Computed values

Pt-Co-Al compound Pt$_2$CoAl$_3$ in P4/mmm, tetragonal, uniaxially strained by +1.5% along [110], zero transverse strain by PET-OMAD-S (machine-learned potential) → elastic strain energy 2.544 meV/atom, σ (uniaxial, tension positive) 4.075 GPa
Zr$_3$HfCN$_3$ in Amm2, orthorhombic by r2SCAN → computed VBM–CBM gap 0.00 eV
Ti$_2$As$_2$TeSe in Imm2, orthorhombic by r2SCAN+SOC → cell volume per atom 19.2 Å³ per atom
In2GaAl2Sb5 in R3m by rVV10 (remark: doubtful: it includes the strain energy of another functional's geometry) → formation energy from the elements -0.10 eV/atom